Calculated properties

1. α-cristobalite SiO2(101) with 4.9 single silanols per nm², reaction O-SbBr2* + H2O → O-SbBr(OH)* + HBr (co-reactant's ligand exchange; following O-H* + SbBr3 → O-SbBr2* + HBr; the grafted Sb is bonded to one O of the surface), 1.63 nm² cell: rev-vdW-DF2//r2SCAN+rVV10 (remark: r2SCAN+rVV10 missed its lab check on barriers; a barrierless path may exist; a lower path may exist) activation barrier (from the adsorbed state) 0.86 eV, transition-state energy (relative to the separated reactants) 0.20 eV, reverse barrier (from the adsorbed products) 0.00 eV, overall barrier (largest rise from any state to a later one, desorption included) 1.20 eV